Calculated properties

Crystal & Space group & System & Theory & Remark & Result \\
\hline
Ag$_4$(SO$_4$)Te & P2$_1$3 & - & r2SCAN & - & largest thickness-shear coupling k² 0.1 %; max. e31,f (clamped film) 0.05 C m⁻²; energy-harvesting figure of merit FOM_max 0 GPa \\
Sc$_4$Bi$_3$Se & Cmmm & - & PBEsol with spin–orbit coupling & - & ω$_p$ (E ∥ a) 3.1 eV; ħω_p,b 3.4 eV; ω$_p$ (E ∥ c) 3.5 eV \\
antiperovskite Sc3AlC & Pm-3m & - & r²SCAN with spin–orbit coupling & The undoped crystal's own electrons and holes change the coefficient by 10 μV/K or more up to 10²⁰ per cm³ at 300 K, up to 10²¹ at 600 K and up to 10²¹ at 900 K, and the second set's often at heavier doping and lower temperature too. Those values, of which some even have their sign reversed, hang on the overlap, and on giving electrons and holes the same relaxation time. r2SCAN can close a real gap. HSE06 gives these bands no gap & intrinsic Seebeck coefficient at 300 K with DOS scattering 10 μV K⁻¹; intrinsic Seebeck coefficient at 600 K with DOS scattering 0 μV K⁻¹; intrinsic Seebeck coefficient at 900 K with DOS scattering -14 μV K⁻¹ \\
HgZnTe$_2$ & Pmn2$_1$ & - & r²SCAN+rVV10 and r²SCAN & - & stiffness coefficient c$_{11}$ 74.3 GPa; stiffness coefficient c$_{12}$ 24.9 GPa; stiffness coefficient c$_{13}$ 39.5 GPa; stiffness coefficient c$_{22}$ 79.0 GPa; stiffness coefficient c$_{23}$ 40.1 GPa; stiffness coefficient c$_{33}$ 62.2 GPa \\
Ga$_2$TeSe$_2$ & I4$_1$md & at T = 600 K & r²SCAN+rVV10 & - & median phonon mean free path for heat conduction 60 nm; median v$_g$ of heat-carrying phonons 1.8 km s⁻¹; median lifetime of heat-carrying phonons 29 ps \\
Mn$_{13}$Al$_4$Sb$_2$Si$_2$O$_{28}$ & C2/m & - & r²SCAN+U and HSE06 & - & frequency of the strongest IR mode 821 cm⁻¹; integrated molar absorption coefficient of the strongest IR band 1833 km/mol; total IR intensity 31024 km/mol; highest polar longitudinal optical phonon frequency 971 cm⁻¹ \\
BaAlSiH & P3m1 & at 300 K & r2SCAN & - & κ$_{ph}$ ∥ a 12 W/(m·K); phonon thermal conductivity along b 12 W/(m·K); κ$_{lat}$ (c axis) 8.7 W/(m·K) \\
LaYF$_6$ & P4$_2$/m & - & r2SCAN & without LO-TO splitting & maximum zone-center phonon frequency (no LO-TO splitting) 528 cm⁻¹ \\
CoNi$_7$Si$_8$ & P$\bar{1}$ & at T = 600 K & r2SCAN & - & ω at 50% κ$_{ph}$ accumulation (100 nm grains) 91 cm⁻¹; ω at 90% κ$_{ph}$ accumulation (100 nm grains) 170 cm⁻¹ \\
La$_2$ScInO$_6$ & P2$_1$/c & CB electrons & HSE06 with spin–orbit coupling & - & S (900 K, doping 1e+18 cm⁻³) -665 μV K⁻¹; S (900 K, doping 1e+19 cm⁻³) -468 μV K⁻¹; S (900 K, doping 1e+20 cm⁻³) -279 μV K⁻¹; S (900 K, doping 1e+21 cm⁻³) -123 μV K⁻¹ \\
BaLaCuTeSe$_2$ & Cmcm & p-type carriers & HSE06 with spin–orbit coupling & - & S (600 K, doping 1e+18 cm⁻³) 558 μV K⁻¹; S (600 K, doping 1e+19 cm⁻³) 362 μV K⁻¹; S (600 K, doping 1e+20 cm⁻³) 187 μV K⁻¹; S (600 K, doping 1e+21 cm⁻³) 63 μV K⁻¹ \\
CuSe$_2$O$_5$ & C2/c & at T = 300 K & r²SCAN+rVV10 & - & κ$_{ph}$ ∥ a 1.8 W/(m·K); phonon thermal conductivity along b 1.9 W/(m·K); κ$_{lat}$ (c axis) 2.3 W/(m·K) \\
ZrAl$_8$C$_7$ & R$\bar{3}$m & at T = 300 K & r2SCAN & - & frequency at 50% cumulative lattice thermal conductivity 147 cm⁻¹; frequency at 90% cumulative lattice thermal conductivity 378 cm⁻¹ \\
orthorhombic Ni$_4$Nb$_2$O$_9$ & Pbcn & - & r²SCAN+U and HSE06 & - & static dielectric constant 14.6 \\
ZnNi4O5 & Immm & at 600 K & r²SCAN+U & - & median phonon mean free path for heat conduction 93 nm; median v$_g$ of heat-carrying phonons 3.6 km s⁻¹; median lifetime of heat-carrying phonons 16 ps \\
PtSe$_4$ & P2$_1$/c & - & r²SCAN with spin–orbit coupling & The undoped crystal's own electrons and holes change the coefficient by 10 μV/K or more up to 10²¹ per cm³ at 300 K, up to 10²¹ at 600 K and up to 10²¹ at 900 K, and the second set's often at heavier doping and lower temperature too. Those values, of which some even have their sign reversed, hang on the overlap, and on giving electrons and holes the same relaxation time. r2SCAN can close a real gap. HSE06 gives these bands no gap & 300 K conductivity-to-relaxation-time ratio (undoped) 43 ×10¹⁸ per Ω m s; 600 K conductivity-to-relaxation-time ratio (undoped) 46 ×10¹⁸ per Ω m s; 900 K conductivity-to-relaxation-time ratio (undoped) 50 ×10¹⁸ per Ω m s \\